formula; symmetry; system; theory; remark; result
Ni₂CuIn₅; Imm2, #44; -; r2SCAN+rVV10; -; D(E) averaged from about 0.2 eV below to about 0.2 eV above EF 0.434 states/eV per atom
Sr₃RuO₆; C2/m, #12; ε_[100] = -1.5%, uniaxial; WC; -; "D(E) averaged from about 0.2 eV below to about 0.2 eV above EF 0.482 states/eV per atom; spin polarization near the Fermi level 93.33 %; max. atomic spin moment ms 1.216 μ_B"
LiPtPd₂; P4/mmm, #123; constrained to the MgPtPd₂ lattice; r2SCAN meta-GGA; -; "D(E) averaged from about 0.2 eV below to about 0.2 eV above EF 0.856 states/eV per atom; ⟨vF⟩ 3.547 10⁵ m/s; Hill shear modulus 44.35 GPa; E_VRH 117.0 GPa; elastic stiffness coefficient c11 144.4 GPa; elastic stiffness coefficient c12 77.60 GPa"
Ti2OF5; Imm2; -; BEEF-vdW; -; "D(E) averaged from about 0.2 eV below to about 0.2 eV above EF 0.409 states/eV per atom; spin polarization near the Fermi level 96.12 %; max. atomic spin moment ms 0.500 μ_B"
AlB2-type TiB2; P6/mmm; +2.4% uniaxial strain along [11-20]; v2-sregTM; -; D(E) averaged from about 0.2 eV below to about 0.2 eV above EF 0.134 states/eV per atom
Fe₆Co; R3̄m, #166; at 1.5 gigapascals; DFT (PBEsol); -; "D(E) averaged from about 0.2 eV below to about 0.2 eV above EF 0.850 states/eV per atom; spin polarization near the Fermi level 35.95 %; max. atomic spin moment ms 2.478 μ_B"
SrCu₄P₃; P4/mmm, #123; -; HSE06 hybrid DFT; -; D(E) averaged from about 0.2 eV below to about 0.2 eV above EF 0.215 states/eV per atom
Ba₃Ga₄Ge₂; C2/m, #12; constrained to the Ba₃Ga₄Si₂ lattice; DFT (PBEsol); -; D(E) averaged from about 0.2 eV below to about 0.2 eV above EF 0.467 states/eV per atom
KAgCl₃; R3̄c, #167; under biaxial strain of -1.6% in the (0001) plane; DFT (PBEsol); -; "D(E) averaged from about 0.2 eV below to about 0.2 eV above EF 0.247 states/eV per atom; strain-induced change in total energy 2.037 meV atom⁻¹; mean in-plane stress σ∥ (positive = tensile) -0.796 GPa"
TaNbRuCo₃; R3m, #160; -; SCAN+rVV10; -; "D(E) averaged from about 0.2 eV below to about 0.2 eV above EF 0.887 states/eV per atom; spin polarization near the Fermi level 8.53 %; max. atomic spin moment ms 1.472 μ_B"
Pt5NiZn4; P4/mmm; -; DFT-LDA; -; "D(E) averaged from about 0.2 eV below to about 0.2 eV above EF 0.585 states/eV per atom; spin polarization near the Fermi level -31.63 %; max. atomic spin moment ms 0.495 μ_B"
MoAu₃; R3̄m, #166; -; DFT (PBEsol); doubtful; D(E) averaged from about 0.2 eV below to about 0.2 eV above EF 0.671 states/eV per atom
Bi₂LaAlO₆; P4/mmm, #123; -; vdW-DF2; -; D(E) averaged from about 0.2 eV below to about 0.2 eV above EF 0.078 states/eV per atom
TiWNiSi₃; Amm2, #38; -; HSE06 hybrid DFT; -; D(E) averaged from about 0.2 eV below to about 0.2 eV above EF 0.324 states/eV per atom
Sn₃S₄Te₂; P3m1, #156; -; HSE06+D3(BJ); -; D(E) averaged from about 0.2 eV below to about 0.2 eV above EF 0.153 states/eV per atom
Co₅Ni₃Cu₂; Amm2, #38; -; HISS; -; "D(E) averaged from about 0.2 eV below to about 0.2 eV above EF 0.265 states/eV per atom; spin polarization near the Fermi level -29.69 %; max. atomic spin moment ms 2.217 μ_B"